{"compound": "chromium(III) oxychloride", "system": "two-dimensional structure, +0.5% in-plane uniaxial strain perpendicular to the shortest lattice vector", "method": "r2SCAN", "ionization energy [eV]": 6.54}
{"compound": "NbMoCo", "space_group": "P3m1", "method": "mBEEF", "remark": "doubtful: it includes the strain energy of another functional's geometry", "ΔHf [eV atom⁻¹]": 0.28}
{"compound": "V2TeSe6", "space_group": "C2/m", "method": "HSE06", "magnetic moment per atom [μB per atom]": 0.25}
{"compound": "Sr3HfTiO7", "space_group": "I4mm", "method": "PBEsol", "theoretical direct band gap [eV]": 2.121}
{"compound": "BiBaAsO6", "space_group": "P312", "method": "SevenNet-0 (machine-learned potential)", "stiffness matrix element C44 [GPa]": 30.58, "Poisson's ratio (Voigt–Reuss–Hill average)": 0.311, "polycrystalline longitudinal sound velocity [km/s]": 4.551, "polycrystalline transverse sound velocity [km/s]": 2.383, "Debye temperature ΘD from the average sound velocity [K]": 314.1}
{"compound": "RuScSr2O6", "space_group": "C2/m", "method": "PBEsol+DMFT", "largest screened d-shell local moment in the paramagnetic phase [μB]": 2.332, "max. d-shell μ_inst [μB]": 2.649}
{"compound": "VHfSb", "space_group": "I4/mmm", "method": "MS0", "atomic volume [Å^3/atom]": 18.8}
{"compound": "AlPt4CoRu2", "space_group": "P4/mmm", "system": "keeping the Ru2CoPt4Cu lattice", "method": "PBEsol", "magnetic moment per atom [μB per atom]": 0.31}
{"compound": "Mn3Si", "space_group": "Pm-3n", "method": "WC", "remark": "doubtful", "electronic density of states near the Fermi level (within about 0.2 eV) [states/eV per atom]": 1.457}
{"compound": "calcium orthostannate", "space_group": "Pbam", "system": "ε_biax = +1.5% in the (001) plane", "method": "HSE06+BSE", "RI at 589 nm (incl. excitons)": 2.025}
{"compound": "AlNaSe2", "space_group": "I-42d", "system": "-0.8% [110] uniaxial strain", "method": "SCAN+rVV10", "me* [m₀]": 0.24}
{"compound": "Pb5Ge4Si7", "space_group": "Pm", "method": "PBEsol", "ΔHf [eV atom⁻¹]": 0.27}
{"compound": "ZnBeSe2", "space_group": "Pmc21", "method": "PET-OMAD-S (machine-learned potential)", "atomic volume [Å^3/atom]": 19.5}
{"compound": "Al4PbBaO8", "space_group": "Pm", "method": "PBEsol", "hole effective mass (harmonic mean over directions) [m₀]": 1.625}
{"compound": "ordered In0.8Al0.2P0.8Sb0.2", "space_group": "Imm2", "system": "at 1 gigapascals", "method": "r2SCAN", "remark": "doubtful", "hole effective mass (harmonic mean over directions) [m₀]": 0.198}
{"compound": "Ga2CuIr2CrZr2", "space_group": "P-4m2", "method": "PBEsol", "theoretical energy band gap [eV]": 0.00}